Relaxed structures from a DFT study of chd adsorbed on Ru(0001) precovered with 1.9 chd per nm²

They can include metastable forms and reference structures, such as a clean host or a free molecule. Learned potentials proposed many of the starting structures, and made any amorphous part.

A slab (C24H32Ru100), relaxed in rev-vdW-DF2 with the first 50 atoms held:
156
Lattice="13.5531 0 0 -6.7765 11.7373 0 0 0 22.5" pbc="T T F"
Ru 0 1.565 6
Ru 2.711 1.565 6
Ru 5.421 1.565 6
Ru 8.132 1.565 6
Ru 10.842 1.565 6
Ru -1.355 3.912 6
Ru 1.355 3.912 6
Ru 4.066 3.912 6
Ru 6.777 3.912 6
Ru 9.487 3.912 6
Ru -2.711 6.26 6
Ru 0 6.26 6
Ru 2.711 6.26 6
Ru 5.421 6.26 6
Ru 8.132 6.26 6
Ru -4.066 8.607 6
Ru -1.355 8.607 6
Ru 1.355 8.607 6
Ru 4.066 8.607 6
Ru 6.776 8.607 6
Ru -5.421 10.955 6
Ru -2.711 10.955 6
Ru 0 10.955 6
Ru 2.711 10.955 6
Ru 5.421 10.955 6
Ru 1.355 0.782 8.138
Ru 4.066 0.782 8.138
Ru 6.777 0.782 8.138
Ru 9.487 0.782 8.138
Ru 12.198 0.782 8.138
Ru 0 3.13 8.138
Ru 2.711 3.13 8.138
Ru 5.421 3.13 8.138
Ru 8.132 3.13 8.138
Ru 10.843 3.13 8.138
Ru -1.355 5.477 8.138
Ru 1.355 5.477 8.138
Ru 4.066 5.477 8.138
Ru 6.777 5.477 8.138
Ru 9.487 5.477 8.138
Ru -2.711 7.825 8.138
Ru 0 7.825 8.138
Ru 2.711 7.825 8.138
Ru 5.421 7.825 8.138
Ru 8.132 7.825 8.138
Ru -4.066 10.172 8.138
Ru -1.355 10.172 8.138
Ru 1.355 10.172 8.138
Ru 4.066 10.172 8.138
Ru 6.777 10.172 8.138
Ru -1.355 3.912 10.245
Ru -2.707 6.258 10.248
Ru -5.415 10.963 10.248
Ru 0.004 1.563 10.274
Ru 2.724 1.563 10.295
Ru 5.41 1.571 10.269
Ru 8.123 1.556 10.294
Ru 10.854 1.564 10.271
Ru 1.356 3.92 10.28
Ru 4.072 3.916 10.27
Ru 6.773 3.897 10.274
Ru 9.487 3.913 10.28
Ru 5.42 6.247 10.29
Ru 0.004 6.268 10.274
Ru 2.716 6.25 10.268
Ru 8.143 6.265 10.274
Ru -4.071 8.598 10.265
Ru -1.353 8.604 10.287
Ru 1.349 8.622 10.264
Ru 4.058 8.61 10.271
Ru 6.776 8.616 10.27
Ru 2.708 10.946 10.251
Ru -2.703 10.952 10.252
Ru 0.001 10.979 10.291
Ru 5.411 10.958 10.265
Ru 1.359 0.809 12.325
Ru 9.498 0.788 12.322
Ru -0.009 3.147 12.309
Ru 2.682 3.128 12.325
Ru 8.184 3.118 12.311
Ru 10.856 3.123 12.306
Ru -1.367 5.452 12.31
Ru 6.781 5.474 12.333
Ru -0.008 7.828 12.33
Ru 5.443 7.81 12.306
Ru -4.067 10.187 12.301
Ru -1.344 10.157 12.327
Ru 1.385 10.166 12.327
Ru 6.764 10.186 12.347
Ru 12.205 0.826 12.402
Ru 5.449 3.159 12.36
Ru 9.475 5.436 12.413
Ru 1.315 5.462 12.402
Ru 4.09 5.5 12.397
Ru -2.732 7.793 12.363
Ru 2.715 7.814 12.361
Ru 8.158 7.854 12.37
Ru 4.08 10.139 12.392
Ru 4.029 0.762 12.488
Ru 6.81 0.808 12.45
H -1.279 9.815 14.205
H 9.861 0.719 14.409
C 5.822 1.734 14.369
H 2.516 3.496 14.431
H 6.953 5.554 14.377
C 2.788 7.215 14.434
C -3.38 7.511 14.435
C 6.217 10.44 14.42
C 13.142 0.147 14.451
C 4.441 1.292 14.541
H 6.019 2.818 14.525
C -3.27 6.061 14.482
C 3.897 6.213 14.471
C 1.455 6.645 14.455
C 8.773 8.025 14.456
C 4.803 9.962 14.457
H 0.597 0.559 14.643
C 6.906 0.814 14.621
C 12.024 1.03 14.588
C 1.224 5.24 14.59
C 9.135 5.208 14.578
H 0.608 7.332 14.643
C -2.629 11.628 14.565
H -2.283 5.631 14.71
H 4.851 6.7 14.743
H 4.782 8.892 14.721
H -4.786 9.1 14.712
H 7.85 1.275 14.929
H 3.722 2.005 14.942
H 12.27 2.062 14.862
H 9.348 4.172 14.867
H 0.202 4.955 14.864
H -3.626 11.361 14.932
H -2.613 8.058 15.005
H 2.903 8.157 14.989
H 6.967 9.878 14.994
C -1.534 10.648 14.955
C 10.705 0.514 15.131
C 2.31 4.34 15.148
C 7.815 5.753 15.092
H 0.594 10.567 15.338
C 7.865 7.246 15.411
H 6.847 7.669 15.425
C 3.944 10.757 15.444
C -0.226 11.303 15.4
H 4.456 4.364 15.493
C 3.614 5.074 15.455
H 2.914 10.367 15.477
H -1.926 10.009 15.769
H 10.42 1.098 16.027
H 7.505 5.179 15.986
H 1.933 3.823 16.052
H 8.272 7.36 16.439
H 3.527 5.522 16.468
H 4.377 10.617 16.458
H -0.323 11.582 16.469

A slab (C24H32Ru100), relaxed in rev-vdW-DF2 with the first 50 atoms held:
156
Lattice="13.5531 0 0 -6.7765 11.7373 0 0 0 22.5" pbc="T T F"
Ru 0 1.565 6
Ru 2.711 1.565 6
Ru 5.421 1.565 6
Ru 8.132 1.565 6
Ru 10.842 1.565 6
Ru -1.355 3.912 6
Ru 1.355 3.912 6
Ru 4.066 3.912 6
Ru 6.777 3.912 6
Ru 9.487 3.912 6
Ru -2.711 6.26 6
Ru 0 6.26 6
Ru 2.711 6.26 6
Ru 5.421 6.26 6
Ru 8.132 6.26 6
Ru -4.066 8.607 6
Ru -1.355 8.607 6
Ru 1.355 8.607 6
Ru 4.066 8.607 6
Ru 6.776 8.607 6
Ru -5.421 10.955 6
Ru -2.711 10.955 6
Ru 0 10.955 6
Ru 2.711 10.955 6
Ru 5.421 10.955 6
Ru 1.355 0.782 8.138
Ru 4.066 0.782 8.138
Ru 6.777 0.782 8.138
Ru 9.487 0.782 8.138
Ru 12.198 0.782 8.138
Ru 0 3.13 8.138
Ru 2.711 3.13 8.138
Ru 5.421 3.13 8.138
Ru 8.132 3.13 8.138
Ru 10.843 3.13 8.138
Ru -1.355 5.477 8.138
Ru 1.355 5.477 8.138
Ru 4.066 5.477 8.138
Ru 6.777 5.477 8.138
Ru 9.487 5.477 8.138
Ru -2.711 7.825 8.138
Ru 0 7.825 8.138
Ru 2.711 7.825 8.138
Ru 5.421 7.825 8.138
Ru 8.132 7.825 8.138
Ru -4.066 10.172 8.138
Ru -1.355 10.172 8.138
Ru 1.355 10.172 8.138
Ru 4.066 10.172 8.138
Ru 6.777 10.172 8.138
Ru 2.71 10.948 10.247
Ru 0.005 1.568 10.276
Ru 2.715 1.553 10.286
Ru 5.421 1.561 10.252
Ru 8.138 1.576 10.294
Ru 10.847 1.561 10.283
Ru -1.352 3.917 10.255
Ru 1.358 3.918 10.26
Ru 4.06 3.903 10.258
Ru 6.79 3.903 10.281
Ru 9.49 3.921 10.263
Ru 2.704 6.24 10.281
Ru 5.405 6.25 10.3
Ru -2.724 6.264 10.276
Ru 0.005 6.259 10.287
Ru 8.13 6.263 10.254
Ru -4.07 8.604 10.266
Ru -1.358 8.621 10.29
Ru 1.341 8.616 10.252
Ru 4.069 8.608 10.281
Ru 6.773 8.607 10.279
Ru -5.422 10.966 10.254
Ru -2.698 10.962 10.285
Ru 0 10.959 10.258
Ru 5.414 10.955 10.259
Ru 9.482 0.725 12.313
Ru 1.347 0.83 12.314
Ru 6.779 0.756 12.332
Ru -0.03 3.146 12.311
Ru 2.704 3.132 12.343
Ru 5.436 3.116 12.303
Ru 10.866 3.129 12.331
Ru -1.372 5.496 12.31
Ru 6.772 5.481 12.326
Ru -2.702 7.821 12.322
Ru -0.03 7.815 12.322
Ru 2.701 7.841 12.321
Ru 5.423 7.809 12.321
Ru 8.134 7.821 12.316
Ru -4.07 10.135 12.322
Ru 1.401 10.15 12.301
Ru 6.758 10.164 12.344
Ru 12.192 0.808 12.399
Ru 8.145 3.092 12.446
Ru 4.077 5.456 12.417
Ru 4.083 10.122 12.386
Ru -1.319 10.163 12.441
Ru 4.009 0.767 12.472
Ru 1.305 5.524 12.49
Ru 9.495 5.538 12.48
H -4.301 10.049 14.227
C 9.534 3.52 14.324
C 2.743 4.4 14.333
H 6.58 5.614 14.256
H 2.689 8.007 14.285
H 9.881 0.557 14.442
H 2.875 3.293 14.449
C 4.816 9.805 14.428
C 6.236 10.268 14.433
C -0.937 11.51 14.369
H 6.886 0.11 14.521
C 4.787 0.767 14.524
H 10.378 2.812 14.459
C 9.856 4.931 14.521
C 6.395 11.703 14.468
C 3.421 0.344 14.585
C 12.053 0.855 14.589
C 8.201 3.038 14.621
C 1.406 4.912 14.55
C 3.895 5.243 14.587
C 8.797 5.89 14.589
C 1.218 6.333 14.585
C -1.225 10.111 14.605
H 0.617 0.376 14.674
H 4.784 8.725 14.655
H 0.609 4.215 14.831
H 5.074 1.768 14.862
H 12.325 1.871 14.901
H 8.142 1.991 14.94
H 4.783 4.68 14.888
H -2.688 5.185 14.86
H 0.222 6.676 14.889
H 9.076 6.888 14.94
H -0.36 9.503 14.897
H 2.715 1.093 14.96
C 7.411 5.43 15.013
C 2.369 7.216 15.039
H 6.98 9.672 14.982
C -3.686 10.654 14.984
C 10.735 0.344 15.15
H -2.723 8.744 15.344
C -2.476 9.818 15.405
H 2.92 10.202 15.446
C 3.956 10.579 15.434
H 6.32 3.618 15.516
C 7.363 3.971 15.469
C 3.594 6.423 15.489
H 4.472 7.079 15.585
H 7.057 6.092 15.827
H -4.423 10.682 15.809
H 2.014 7.869 15.859
H 10.473 0.908 16.066
H 4.38 10.411 16.448
H 7.75 3.925 16.509
H 3.384 6.027 16.506
H -2.259 10.038 16.472

A slab (C24H32Ru100), relaxed in rev-vdW-DF2 with the first 50 atoms held:
156
Lattice="13.5531 0 0 -6.7765 11.7373 0 0 0 22.5" pbc="T T F"
Ru 0 1.565 6
Ru 2.711 1.565 6
Ru 5.421 1.565 6
Ru 8.132 1.565 6
Ru 10.842 1.565 6
Ru -1.355 3.912 6
Ru 1.355 3.912 6
Ru 4.066 3.912 6
Ru 6.777 3.912 6
Ru 9.487 3.912 6
Ru -2.711 6.26 6
Ru 0 6.26 6
Ru 2.711 6.26 6
Ru 5.421 6.26 6
Ru 8.132 6.26 6
Ru -4.066 8.607 6
Ru -1.355 8.607 6
Ru 1.355 8.607 6
Ru 4.066 8.607 6
Ru 6.776 8.607 6
Ru -5.421 10.955 6
Ru -2.711 10.955 6
Ru 0 10.955 6
Ru 2.711 10.955 6
Ru 5.421 10.955 6
Ru 1.355 0.782 8.138
Ru 4.066 0.782 8.138
Ru 6.777 0.782 8.138
Ru 9.487 0.782 8.138
Ru 12.198 0.782 8.138
Ru 0 3.13 8.138
Ru 2.711 3.13 8.138
Ru 5.421 3.13 8.138
Ru 8.132 3.13 8.138
Ru 10.843 3.13 8.138
Ru -1.355 5.477 8.138
Ru 1.355 5.477 8.138
Ru 4.066 5.477 8.138
Ru 6.777 5.477 8.138
Ru 9.487 5.477 8.138
Ru -2.711 7.825 8.138
Ru 0 7.825 8.138
Ru 2.711 7.825 8.138
Ru 5.421 7.825 8.138
Ru 8.132 7.825 8.138
Ru -4.066 10.172 8.138
Ru -1.355 10.172 8.138
Ru 1.355 10.172 8.138
Ru 4.066 10.172 8.138
Ru 6.777 10.172 8.138
Ru 2.718 10.952 10.241
Ru -0.007 1.565 10.27
Ru 2.702 1.562 10.302
Ru 5.43 1.567 10.28
Ru 8.131 1.561 10.273
Ru 10.853 1.558 10.284
Ru -1.357 3.916 10.263
Ru 1.357 3.918 10.286
Ru 4.076 3.912 10.26
Ru 6.771 3.901 10.254
Ru 9.486 3.912 10.284
Ru -2.704 6.255 10.252
Ru 0.001 6.261 10.278
Ru 2.712 6.25 10.263
Ru 5.422 6.258 10.279
Ru 8.147 6.266 10.271
Ru -4.07 8.606 10.265
Ru -1.361 8.616 10.274
Ru 1.346 8.619 10.262
Ru 4.056 8.606 10.28
Ru 6.777 8.605 10.282
Ru -5.429 10.978 10.284
Ru -2.714 10.952 10.261
Ru -0.007 10.962 10.263
Ru 5.418 10.954 10.254
Ru 4.076 0.796 12.338
Ru 9.485 0.801 12.313
Ru 8.144 3.124 12.311
Ru 10.818 3.102 12.313
Ru -0.008 3.152 12.34
Ru 2.77 3.15 12.324
Ru 5.427 3.16 12.321
Ru -1.348 5.453 12.325
Ru 6.786 5.467 12.326
Ru -0.034 7.803 12.31
Ru 5.441 7.828 12.319
Ru -4.041 10.185 12.316
Ru 4.062 10.17 12.313
Ru 6.763 10.167 12.322
Ru 6.772 0.822 12.401
Ru 9.485 5.431 12.408
Ru 1.353 5.454 12.403
Ru 4.113 5.522 12.381
Ru -2.738 7.803 12.366
Ru 2.729 7.81 12.351
Ru 8.154 7.843 12.366
Ru -1.344 10.134 12.378
Ru 1.336 10.176 12.364
Ru 1.377 0.808 12.454
Ru 12.142 0.757 12.48
C 0.275 1.824 14.322
H 6.748 9.968 14.273
H 4.398 0.709 14.382
H 0.465 2.914 14.449
H 2.764 3.592 14.437
H 6.992 5.502 14.384
C 4.093 6.322 14.425
C 2.988 7.326 14.443
C -3.392 7.522 14.427
C 0.737 10.365 14.439
C 7.685 0.067 14.476
C 12.446 1.395 14.518
C -3.25 6.075 14.478
C 1.662 6.764 14.489
C 8.748 7.999 14.457
C -0.688 9.916 14.454
C 1.357 0.915 14.637
C 6.579 0.972 14.582
C 9.174 5.199 14.581
C 1.438 5.346 14.585
C 5.372 11.733 14.586
H 8.693 0.464 14.68
H -2.251 5.665 14.7
H 5.057 6.816 14.65
H 0.823 7.431 14.727
H -0.755 8.845 14.714
H -4.829 9.072 14.708
H 11.717 2.141 14.848
H 2.294 1.39 14.945
H 6.843 1.998 14.866
H 9.408 4.166 14.863
H 0.425 5.086 14.919
H 4.366 11.474 14.935
H -2.639 8.095 14.99
H 3.144 8.279 14.967
H 1.482 9.781 15.003
C 6.465 10.77 15.03
C 5.241 0.486 15.107
C 2.535 4.447 15.142
C 7.845 5.716 15.101
H 4.69 4.467 15.416
C 3.849 5.181 15.419
C 7.874 7.207 15.428
H -2.59 10.356 15.432
C -1.553 10.729 15.422
H 6.85 7.614 15.463
C -5.821 11.479 15.505
H -4.989 10.764 15.599
H 6.063 10.129 15.837
H 4.955 1.079 15.997
H 7.548 5.129 15.992
H 2.176 3.944 16.06
H 3.795 5.621 16.438
H 8.3 7.325 16.448
H -1.146 10.586 16.446
H 0.764 0.128 16.528

A slab (C24H32Ru100), relaxed in rev-vdW-DF2 with the first 50 atoms held:
156
Lattice="13.5531 0 0 -6.7765 11.7373 0 0 0 22.5" pbc="T T F"
Ru 0 1.565 6
Ru 2.711 1.565 6
Ru 5.421 1.565 6
Ru 8.132 1.565 6
Ru 10.842 1.565 6
Ru -1.355 3.912 6
Ru 1.355 3.912 6
Ru 4.066 3.912 6
Ru 6.777 3.912 6
Ru 9.487 3.912 6
Ru -2.711 6.26 6
Ru 0 6.26 6
Ru 2.711 6.26 6
Ru 5.421 6.26 6
Ru 8.132 6.26 6
Ru -4.066 8.607 6
Ru -1.355 8.607 6
Ru 1.355 8.607 6
Ru 4.066 8.607 6
Ru 6.776 8.607 6
Ru -5.421 10.955 6
Ru -2.711 10.955 6
Ru 0 10.955 6
Ru 2.711 10.955 6
Ru 5.421 10.955 6
Ru 1.355 0.782 8.138
Ru 4.066 0.782 8.138
Ru 6.777 0.782 8.138
Ru 9.487 0.782 8.138
Ru 12.198 0.782 8.138
Ru 0 3.13 8.138
Ru 2.711 3.13 8.138
Ru 5.421 3.13 8.138
Ru 8.132 3.13 8.138
Ru 10.843 3.13 8.138
Ru -1.355 5.477 8.138
Ru 1.355 5.477 8.138
Ru 4.066 5.477 8.138
Ru 6.777 5.477 8.138
Ru 9.487 5.477 8.138
Ru -2.711 7.825 8.138
Ru 0 7.825 8.138
Ru 2.711 7.825 8.138
Ru 5.421 7.825 8.138
Ru 8.132 7.825 8.138
Ru -4.066 10.172 8.138
Ru -1.355 10.172 8.138
Ru 1.355 10.172 8.138
Ru 4.066 10.172 8.138
Ru 6.777 10.172 8.138
Ru 8.128 1.572 10.241
Ru 5.419 6.259 10.247
Ru -1.352 8.602 10.247
Ru -5.412 10.961 10.247
Ru 0.008 1.571 10.293
Ru 2.701 1.563 10.255
Ru 5.423 1.573 10.289
Ru 10.841 1.551 10.272
Ru -1.344 3.914 10.288
Ru 1.353 3.917 10.269
Ru 4.058 3.92 10.264
Ru 6.759 3.902 10.284
Ru 9.482 3.909 10.281
Ru 0.01 6.249 10.264
Ru -2.701 6.251 10.286
Ru 2.724 6.254 10.294
Ru 8.142 6.264 10.277
Ru -4.066 8.609 10.273
Ru 1.358 8.612 10.269
Ru 4.071 8.605 10.257
Ru 6.778 8.596 10.272
Ru -2.727 10.936 10.275
Ru 2.712 10.948 10.263
Ru 0.002 10.956 10.272
Ru 5.408 10.954 10.282
Ru 4.094 0.748 12.298
Ru 1.392 0.769 12.325
Ru 6.756 0.768 12.316
Ru 12.235 0.768 12.312
Ru 2.723 3.084 12.322
Ru 8.141 3.131 12.318
Ru 10.806 3.136 12.333
Ru 9.474 5.439 12.315
Ru 1.337 5.514 12.335
Ru 6.794 5.481 12.326
Ru -2.66 7.824 12.35
Ru -0.017 7.844 12.298
Ru 2.717 7.829 12.323
Ru 5.415 7.832 12.315
Ru -1.35 10.19 12.302
Ru 6.769 10.17 12.311
Ru 9.486 0.764 12.357
Ru -1.363 5.501 12.439
Ru 8.141 7.805 12.382
Ru 1.326 10.141 12.403
Ru 4.091 10.201 12.385
Ru -0.02 3.08 12.477
Ru 5.412 3.071 12.453
Ru 4.063 5.498 12.487
Ru -4.052 10.199 12.53
H 10.567 2.968 14.23
H 7.108 5.574 14.197
H 6.545 10.19 14.242
C -3.758 8.616 14.317
C 9.558 0.148 14.427
C 4.187 3.37 14.375
C 0.034 5.033 14.382
H -2.812 8.021 14.428
H 2.668 8.14 14.414
H 3.384 2.627 14.542
C 3.831 4.782 14.529
H 0.872 5.75 14.519
C 8.527 7.921 14.526
C -4.851 10.796 14.548
C 3.923 10.922 14.454
C 1.469 11.265 14.459
C -0.757 2.685 14.578
C 5.544 2.936 14.614
C 0.325 3.621 14.55
C -1.302 5.533 14.61
C 4.867 5.767 14.575
C 1.29 9.85 14.583
C -3.636 10.027 14.607
H 7.38 0.178 14.668
H 4.854 11.454 14.723
H 2.021 0.122 14.811
H -0.503 1.677 14.921
H 5.658 1.886 14.91
H 1.32 3.328 14.891
H 2.847 5.018 14.942
H -1.34 6.584 14.921
H 8.675 6.882 14.851
H 0.28 9.528 14.864
H -2.681 10.456 14.923
H 9.641 1.078 15.007
C 11.413 3.161 14.981
C 6.277 5.348 14.954
H 4.571 6.75 14.955
C 7.403 10.145 14.991
C 2.412 8.983 15.126
H 7.485 3.586 15.302
C 6.426 3.89 15.386
C -2.208 4.625 15.416
H 10.3 4.978 15.366
C 7.567 8.689 15.419
C 3.687 9.769 15.436
H 6.581 8.202 15.451
H 4.554 9.089 15.465
H 11.051 2.514 15.802
H 6.625 6.009 15.769
H 6.968 10.741 15.817
H 2.059 8.449 16.029
H 6.156 3.814 16.46
H -1.897 4.686 16.48
H 7.968 8.678 16.455
H 3.584 10.203 16.454
